Crystal & Symmetry & Case & Method & Remark & Result \\
\hline
Sn & Cmcm, no. 63 & - & PBEsol & - & density of electronic states g(E) within roughly 0.4 eV on either side of the Fermi level 0.093 states/eV per atom \\
Hf4MoGa & P4/mcc & - & r2SCAN+rVV10 & - & density of electronic states g(E) within roughly 0.4 eV on either side of the Fermi level 0.891 states/eV per atom \\
TaMo₃Ru₁₀Co₂ & I4/mmm, no. 139 & at 2.5 gigapascals & N12 & - & density of electronic states g(E) within roughly 0.4 eV on either side of the Fermi level 1.011 states/eV per atom \\
Ti₄Pd₄Cu₄Ga₂AlIn & I-42m, no. 121 & same cell size and shape as Zr₄Pd₄Cu₄Ga₂AlIn & r²SCAN & - & density of electronic states g(E) within roughly 0.4 eV on either side of the Fermi level 0.511 states/eV per atom \\
NaLiCuF₆ & P-31c, no. 163 & - & BLYP & doubtful: the average over energy may be far from the value at the Fermi level itself, and can even change the other way & density of electronic states g(E) within roughly 0.4 eV on either side of the Fermi level 0.346 states/eV per atom \\
Mn₂Ga₂S₅ & P-3m1, no. 164 & non-spin-polarized & LAK & - & density of electronic states g(E) within roughly 0.4 eV on either side of the Fermi level 0.344 states/eV per atom \\
BaAlAsPO₈ & P3m1, no. 156 & - & AM05 & - & density of electronic states g(E) within roughly 0.4 eV on either side of the Fermi level 0.529 states/eV per atom \\
Pt₃PdSe₈ & R-3m, no. 166 & shear strain of +5.4% between the [11-20] and [0001] directions & r2SCAN-L & - & density of electronic states g(E) within roughly 0.4 eV on either side of the Fermi level 0.153 states/eV per atom \\
TiNbCu₄Al₂ & P4/mmm, no. 123 & (001) plane strained biaxially by -1% & PBEsol & - & density of electronic states g(E) within roughly 0.4 eV on either side of the Fermi level 0.590 states/eV per atom; spin polarisation in the vicinity of the Fermi level 0.42 %; maximum local spin moment 0.385 μ_B; direction-averaged in-plane stress σ_ip (positive for tension) -1.521 GPa \\
La2Fe17 & R-3m & - & PBEsol & - & density of electronic states g(E) within roughly 0.4 eV on either side of the Fermi level 1.425 states/eV per atom; spin polarisation in the vicinity of the Fermi level -5.32 %; maximum local spin moment 2.442 μ_B \\
La₈Hg₂Ag & C2/m, no. 12 & - & MGGAC & - & density of electronic states g(E) within roughly 0.4 eV on either side of the Fermi level 1.085 states/eV per atom \\
AgPSe & Pnma, no. 62 & (001) plane strained biaxially by -1.6% & r²SCAN & - & density of electronic states g(E) within roughly 0.4 eV on either side of the Fermi level 0.106 states/eV per atom; strain energy 2.608 meV atom⁻¹; direction-averaged in-plane stress σ_ip (positive for tension) -1.143 GPa \\
Pt₁₀PbGe & Pmmm, no. 47 & - & LDA & - & density of electronic states g(E) within roughly 0.4 eV on either side of the Fermi level 0.843 states/eV per atom \\
Ti₃V₃MoCo & Fmm2, no. 42 & - & SG4 & - & density of electronic states g(E) within roughly 0.4 eV on either side of the Fermi level 1.260 states/eV per atom \\
LaNi7O12 & Im-3 & at 6 GPa & PBEsol & - & density of electronic states g(E) within roughly 0.4 eV on either side of the Fermi level 0.670 states/eV per atom; spin polarisation in the vicinity of the Fermi level -18.95 %; maximum local spin moment 0.434 μ_B \\
Zr₂Ni₁₂Si₇ & P-3, no. 147 & (11-20) plane strained biaxially by -3.6% & r²SCAN & - & density of electronic states g(E) within roughly 0.4 eV on either side of the Fermi level 0.466 states/eV per atom; strain energy 31.07 meV atom⁻¹; direction-averaged in-plane stress σ_ip (positive for tension) -11.76 GPa \\
Ti2Pt2Se7Te & P3m1 & on the lattice of Zr2Pt2Se7Te & r2SCAN+rVV10 & - & density of electronic states g(E) within roughly 0.4 eV on either side of the Fermi level 0.437 states/eV per atom \\
Zr2CrMnCo2 & Cmcm & +1.5% biaxial strain in the (100) plane & PBEsol & doubtful & density of electronic states g(E) within roughly 0.4 eV on either side of the Fermi level 1.218 states/eV per atom; spin polarisation in the vicinity of the Fermi level -7.37 %; maximum local spin moment 1.667 μ_B; strain energy 6.683 meV atom⁻¹; direction-averaged in-plane stress σ_ip (positive for tension) 5.066 GPa \\
TiWS₂Se₂ & P-3m1, no. 164 & (0001) plane strained biaxially by +1% & r2SCAN+D3(BJ) & - & density of electronic states g(E) within roughly 0.4 eV on either side of the Fermi level 0.265 states/eV per atom; strain energy 2.869 meV atom⁻¹; direction-averaged in-plane stress σ_ip (positive for tension) 2.271 GPa \\
Ti₅NbRu₆ & Immm, no. 71 & - & vdW-DF3-opt1 & - & density of electronic states g(E) within roughly 0.4 eV on either side of the Fermi level 0.508 states/eV per atom \\
V₄GaS₈ & F-43m, no. 216 & (001) plane strained biaxially by -1.5% & r²SCAN & - & density of electronic states g(E) within roughly 0.4 eV on either side of the Fermi level 0.644 states/eV per atom; strain energy 3.965 meV atom⁻¹; direction-averaged in-plane stress σ_ip (positive for tension) -2.481 GPa \\
Fe₂CoMn₃ & P2/m, no. 10 & (010) plane strained biaxially by -1.5% & PBEsol & - & density of electronic states g(E) within roughly 0.4 eV on either side of the Fermi level 1.267 states/eV per atom; maximum local spin moment 1.090 μ_B; strain energy 9.326 meV atom⁻¹; direction-averaged in-plane stress σ_ip (positive for tension) -10.04 GPa \\
ZrNbC & P-3m1, no. 164 & at 5 gigapascals & HSE06 & - & density of electronic states g(E) within roughly 0.4 eV on either side of the Fermi level 0.406 states/eV per atom \\
Al₃In₃P₂N₃Sb & Pmm2, no. 25 & - & LAK & - & density of electronic states g(E) within roughly 0.4 eV on either side of the Fermi level 0.206 states/eV per atom \\
Pd₆CuAuIn₂ & P-1, no. 2 & (001) plane strained biaxially by -0.8% & HSE06 & - & density of electronic states g(E) within roughly 0.4 eV on either side of the Fermi level 0.269 states/eV per atom; strain energy 1.749 meV atom⁻¹; direction-averaged in-plane stress σ_ip (positive for tension) -2.304 GPa \\
C10H6Br2AgCl4N2 & P-1 & at 1 GPa & r2SCAN+D3(BJ) & doubtful: the average over energy may be far from the value at the Fermi level itself, and can even change the other way & density of electronic states g(E) within roughly 0.4 eV on either side of the Fermi level 0.112 states/eV per atom \\
Ti4RuFe3 & I4/mmm & -0.75% biaxial strain in the (001) plane & r²SCAN & - & density of electronic states g(E) within roughly 0.4 eV on either side of the Fermi level 0.308 states/eV per atom; strain energy 2.570 meV atom⁻¹; direction-averaged in-plane stress σ_ip (positive for tension) -3.562 GPa \\
CuRuTa2 & P4/mmm & - & MS-PBEl & - & density of electronic states g(E) within roughly 0.4 eV on either side of the Fermi level 0.851 states/eV per atom \\
BaSrZrTaO₆ & P4/nmm, no. 129 & shear strain of +1.5% between the [001] and [110] directions & r2SCAN-L & - & density of electronic states g(E) within roughly 0.4 eV on either side of the Fermi level 0.203 states/eV per atom \\
In5AuAlN7 & R3m & - & PBEsol & - & density of electronic states g(E) within roughly 0.4 eV on either side of the Fermi level 0.198 states/eV per atom \\
Ti₈SiGeC₄S₂ & Imm2, no. 44 & - & WC & - & density of electronic states g(E) within roughly 0.4 eV on either side of the Fermi level 0.371 states/eV per atom \\
CuAu₃Ag₂In₄Sn₂ & Pmm2, no. 25 & - & HSE06 & doubtful: the k-mesh, or the interpolation on it, may be too coarse & density of electronic states g(E) within roughly 0.4 eV on either side of the Fermi level 0.367 states/eV per atom \\